First-principles data

SevenNet-l3i5 (machine-learned potential) gives La$_2$CF (space group R-3m) (remark: without LO-TO splitting) a highest optical phonon frequency at Γ of 339 1/cm.
MACE-MPA-0 (machine-learned potential) gives ordered Hf$_{0.25}$Zr$_{0.75}$S$_2$ (space group Cmmm) (remark: doubtful: it relaxed to a cell whose proportions differ from the given one's by over 8%; without LO-TO splitting) a highest optical phonon frequency at Γ of 292 1/cm.